DFT results

PBE0-D3(BJ)//ωB97X-D3(BJ) predicts that the gas-phase dissociation Hf(vinyl)(OMe)3 → Hf(OMe)3 + C2H3 (remark: not checked against measurements) has a bond dissociation energy at 0 K of 3.61 eV.
r²SCAN gives N_O–Hᵢ in hafnon (HfSiO₄) (charge 0, C1 symmetry, local vibrational mode: the highest of 3, mainly a stretch of N-H) an anharmonic fundamental wavenumber (along this mode alone) of 3212 cm-1, an anharmonic first-overtone wavenumber of 6266 cm-1, an anharmonic fundamental wavenumber (with D in place of H) of 2372 cm-1, an anharmonic H/D wavenumber ratio of 1.354 and an anharmonic change of the wavenumber (from the harmonic one) of -4.6 %.
ωB97X-D3(BJ) predicts that gaseous MoMe6⁻ (doublet, anion of: hexamethylmolybdenum) has a Hirshfeld charge on the Mo atom of 0.64 e, a Hirshfeld charge on each methyl ligand of -0.27 e, a Hirshfeld spin population on the Mo atom of 0.91 and a Hirshfeld spin population on each methyl ligand of 0.01.
r2SCAN+rVV10 gives a surface O atom (bonded to 3 Zn, and to N of the adsorbate; 1.7 Å below the adsorbate-free surface's top heavy atom) beside reacted NF3 (split into NO (with O from the slab, on O), F (on In and Zn) and 2 × F (on Ga)) on clean amorphous InGaZnO₄ (θ = 0.86 nm⁻²) (remark: one small patch, and a learned potential made the glass; other products may be lower) a shortest bond length O-Zn of 1.99 Å, a longest bond length O-Zn of 2.16 Å and a bond length O-N (to the adsorbate) of 1.56 Å.
transition-state theory on HSE06-D3(BJ)//r2SCAN+rVV10 predicts that tetrakis(ethylmethylamido)hafnium adsorbed on a full inhibitor layer of acetylacetone (enol) (bound by Hacac + NH2* → C5H7O2* + NH3; 3.4 per nm²) on amorphous Si₃N₄ with 4.3 NH₂ and 4.3 NH per 100 Å² of surface (supercell area 1.16 nm², p_gas = 10 Pa) (remark: not checked against measurements; one patch of a glass that a learned potential made; the slab has a lower form; with estimated vibrations) has a log10 of the equilibrium fractional coverage by the intact molecule, ignoring reactions (250 °C) of -10.7.
r2SCAN+rVV10 predicts that Hf₀.₅Zr₀.₅O₂ (polar orthorhombic Pca2₁) doped with Sr on 3.12% of the cation sublattice and charge-balanced by vacancies on 1.56% of O sites ((111)-oriented film, ε = +1% (biaxial), one Zr₁₆Hf₁₅SrO₆₃ special quasirandom structure, monodomain, x1 along the long cell axis, x3 along P referenced to fluorite) (remark: not checked against measurements) has a piezoelectric constant e33 of -1.37 C/m², a piezoelectric constant e31 of -1.70 C/m², a piezoelectric constant e32 of -1.73 C/m², a piezoelectric constant e15 of -0.30 C/m² and a piezoelectric constant e24 of 0.61 C/m².
r2SCAN+rVV10 predicts that polar orthorhombic (space group No. 29) ZrO₂ with Al on 6.25% of cation sites, compensating V_O on 1.56% and uncompensated V_O on 1.56% of O sites (stress-free, one Zr₃₀Al₂O₆₂ SQS, homogeneous ferroelectric reversal along the tetragonal-mediated path) (remark: not checked against measurements; a structure wasn't relaxed in its final electronic state) has an energy of the reversed state relative to the start, with the dopants left in place of 61.0 meV per formula unit.
PBE0-D3(BJ)//ωB97X-D3(BJ) gives the gas-phase reaction e + LaCl₃(OH₂) → H₂O⁺ + LaCl₃ + 2e (remark: not checked against measurements) a thermochemical threshold energy at 0 K of 13.37 eV.
ωB97M-V/SMD//B3LYP-D4 gives Si–Si bond breaking by HF attack on Si(SiH₃)₃-SiH₃ in water (cluster model for Si) (3 extra explicit H2O, [etchant] = 1 M, associative pathway) (remark: this method missed its lab check; the change with temperature is unreliable) a Gibbs energy barrier at 80 °C (largest rise from the reactants or any minimum reached first) of 151.7 kJ/mol and a log10 of the Eyring rate per bond in s⁻¹ (80 °C, 1 mol/L of etchant) of -9.6.
HSE06 ΔSCF on r2SCAN+rVV10 geometries gives a C atom (in C6H17N3Sn; bonded to 2 H and N) of the adsorbed product of the step O-Sn(NMe2)3* + H → O-Sn(NMe2)2(NMeCH2)* + H2 (earlier: Sn(NMe2)4 binds at O-H and loses NMe2 as HNMe2) on α-cristobalite SiO₂(101) surface with 4.9 single silanol groups per nm² (θ = 0.61 nm⁻²) (remark: not checked against measurements; the product may have lower forms; about the mean of a spin-split line) a core-level C 1s binding-energy shift (relative to C bonded to 3 H and N in gaseous Sn(NMe2)4) of -0.52 eV.
PBE0-D3(BJ)//ωB97X-D3(BJ) predicts that the gas-phase dissociative ionization e⁻ + Ir(EtCp)(C2H4) → Ir(EtCp) + C2H4⁺ + 2 e⁻ (remark: not checked against measurements) has a thermochemical threshold energy at 0 K of 13.30 eV.
transition-state theory on ωB97M-V//r2SCAN+rVV10 predicts that the reaction O-H* + HfCl4 → O-HfCl3* + HCl at a full inhibitor layer of (dimethylamino)trimethylsilane (bound by SiMe3(NMe2) + H* → SiC3H9* + C2H7N; 2.7 per nm²), less one molecule per cell, on amorphous WO₃ with an OH density of 4.1 nm⁻², as a model of native W oxide (supercell area 1.46 nm², p_gas = 10 Pa) (remark: not checked against measurements; from a constrained structure, not a true saddle; one patch of a glass that a learned potential made; with estimated vibrations) has a Arrhenius activation energy of the reaction from the adsorbed state (250 °C) of 1.87 eV, a log10 of the rate constant of the reaction from the adsorbed state in s⁻¹ (250 °C) of -5.0 and a log10 of the reaction probability per collision (250 °C) of -11.0.
CCSD(T)//ωB97X-D3(BJ) predicts that the Cl-loss channel forming BI⁻ in DEA to gaseous BClI (remark: not checked against measurements) has a thermochemical threshold energy at 0 K of 3.00 eV.
RPBE ΔSCF on r2SCAN+rVV10 geometries gives a surface Ni atom (bonded to 6 Al and 4 Ni, and to Ga of the adsorbate; 0.2 Å below the adsorbate-free surface's top heavy atom; one of 2 alike) beside reacted GaMe3 (split into C2H6Ga (on Ni) and CH3 (on Al and Ni)) on clean NiAl(110) surface (θ = 1.08 nm⁻²) (remark: its lab check passed, but had no case like this; other products may be lower) a core-level Ni 2p3/2 binding energy (from the Fermi level, calibrated to one measured line) of 852.83 eV and a core-level Ni 2p3/2 binding-energy shift (relative to the substrate's own line) of -0.05 eV.
DD-r2SCAN predicts that Au on Si's site next to interstitial F in diamond cubic Si (space group Fd-3m) (net spin 1 μB at charge +1 and 2 μB at charge 0) (remark: it has rearranged away from the named sites; the spin is unsure; from an extrapolated curve; such barriers missed their lab check, and real ones can be far lower) has a classical capture barrier from the configuration-coordinate curves (hole capture at charge 0) of 0.13 eV.
PBE0-D3(BJ)/SMD//B3LYP-D4 with no outer waters gives the aqueous conversion of [Ni(NH3)5(H2O)]²⁺ (octahedral, triplet) to [Ni(NH3)5]²⁺ (square pyramidal, triplet) (balanced with H2O(l)) (remark: not checked against measurements) a standard Gibbs energy change at 25 °C of 9.1 kJ/mol.
r²SCAN gives an O atom (neighbours Ga at 1.98 Å (which has 4 O), In at 2.13 Å (5 O), In at 2.24 Å (6 O), In at 2.25 Å (6 O); 2.62 Å from the defect) at an O vacancy holding two H (charge 0; as two H on metals; the missing O was bonded to 2 In and 2 Ga; nearest metals Ga at 2.1 Å, In at 2.1 Å, Ga at 2.2 Å, In at 2.5 Å and Ga at 3.3 Å) in In-Ga-O in the amorphous phase (In:Ga at. ratio 3:1) (remark: not checked against measurements; a learned potential made the glass; with the core hole its sign may differ) an initial-state O 1s binding-energy shift (relative to its element's mean in the defect-free film) of 0.30 eV and an initial-state O 1s binding-energy shift (relative to the same atom without the defect) of 0.29 eV.
LDA on r2SCAN+rVV10 geometries gives a P4mm PbTiO₃(001) ferroelectric capacitor with SrO-terminated SrRuO₃(001) top and bottom electrodes in short circuit (ferroelectric thickness 21 cation layers, TiO₂ terminal planes, cubic perovskite SrRuO₃ contacts strained to match the film, ideally abrupt interfaces, one domain) (remark: the same calculation in HSE06 missed its lab check; sensitive to spin; carriers spilled into the film in r2SCAN+rVV10, so barriers and fields reflect a pinned band edge, not the interface) an electron barrier (interface that the polarization points away from) of 1.18 eV, an electron barrier (interface that the polarization points toward) of -0.24 eV, a hole barrier (interface that the polarization points away from) of 0.35 eV and a hole barrier (interface that the polarization points toward) of 1.78 eV.
HSE06 predicts that Ge_C–V_C in cubic diamond (C) (total magnetization (μB): 1 for q = +1, 2 for q = 0) has a transition level above valence band (+1/0) of 0.38 eV and a transition level below conduction band (+1/0) of 4.92 eV.
r²SCAN gives In-substituted SiGe (F-43m, Si-site dopant fraction 6.25%, dopant concentration 1.5×10²¹ cm⁻³) (ordered alloy, neutral dopants in a periodic supercell, undoped r2SCAN lattice parameters) (remark: not checked against measurements) a change from spin-orbit coupling in the Fermi level's depth in the band (undoped host with as many holes in rigid bands) of 0.056 eV.
RPBE//rev-vdW-DF2 gives BN(CH3)2 adsorbed on W(110) (remark: the same calculation in rev-vdW-DF2 missed its lab check) a formation energy (against BH3(g), NH3(g), CH4(g) and H2(g)) of 0.15 eV.
HSE06 predicts that a threefold-coordinated Si atom (two Si neighbors, one O neighbor, one dangling bond) near the substrate interface in Si(001)/SiO₂/HfO₂ model 2 (0.6 Å into the Si from interface 1, the upper (001) face of Si against SiO2, Fermi level at the VBM of Si, against H2 molecules) (remark: one site in one model; not checked against measurements) has a formation energy from the H-passivated site (charge +1) of 1.13 eV, a formation energy from the H-passivated site (charge 0) of 1.38 eV and a formation energy from the H-passivated site (charge -1) of 2.47 eV.
BEEF-vdW on rescaled rev-vdW-DF2 geometries predicts that Pt substituting for one Si atom at a depth of 5.0 Å in Ni/Si-terminated NiSi(010) (indexed with b < a < c) (remark: the same calculation in rev-vdW-DF2 missed its lab check on pure metals) has a substitution energy (Pt taken from solid Pt, Si returned to solid Si) of 1.41 eV.
r2SCAN+rVV10 gives a freestanding (100)-oriented tetragonal Hf₀.₅Zr₀.₅O₂ (P42/nmc) thin film with a thickness of 8 cation layers (layered order with alternate Hf and Zr planes, 3.6 × 3.6 × 5.2 Å reference cell for indices, 2×1 in-plane repeat, no surface passivation) (remark: this method missed its lab check; it may have no barrier to the lower form; only metastable) a change from the bulk in the spacing between cation layers 7 and 8 (counted from the face with the higher vacuum level) of -15.1 %.